Simulation summary

At the LDA (Quantum ESPRESSO, on a learned potential's structure, mesh ang: 31) level, a Σ5(210) GB in Mo with interstitial S at site 2 shows a ΔE_seg per defect of -2.45 eV and a GB energy of 0.38 J m-2.